{"compound": "InGaSe2", "system": "two-dimensional (2D) nanosheet, parallel bilayer, Se-on-Se stacking", "method": "MACE-MPA-0+D3(BJ) (machine-learned potential)", "bilayer binding energy [J/m^2]": 0.160}
{"compound": "Pb3S2I2", "space_group": "C2/m", "method": "PET-MAD-S 1.6 (machine-learned potential)", "formation energy from the elements [eV atom⁻¹]": -0.80}
{"compound": "Sr2Ag2AsBi", "space_group": "P3m1", "method": "r2SCAN meta-GGA", "remark": "doubtful", "average DOS within approximately ±0.4 eV of the Fermi level [states/eV per atom]": 0.058}
{"compound": "Pd2Te", "space_group": "P63/mmc", "method": "HSE06 hybrid DFT", "formation energy from the elements [eV atom⁻¹]": -0.40}
{"compound": "Ni2C", "space_group": "P63/mmc", "method": "r2SCAN meta-GGA", "average DOS within approximately ±0.4 eV of the Fermi level [states/eV per atom]": 0.243}
{"compound": "CrRu2Zn2", "space_group": "I4/mmm", "method": "r2SCAN meta-GGA", "computed band gap [eV]": 0.00}
{"compound": "Cs3RbSn4Sb4", "space_group": "Cm", "method": "r2SCAN meta-GGA", "mean separation ⟨d⟩ between antimony and its 3 closest neighbors [Å]": 2.941}
{"compound": "Zn2TaN3", "space_group": "Cmc21", "method": "r2SCAN meta-GGA", "volume per atom [A^3/atom]": 12.7}